DFT results

NiCoPt₂ (Cmmm), -2% biaxial strain in the (010) plane
functional: DFT (PBEsol)
magnetic moment: 0.80 μB per atom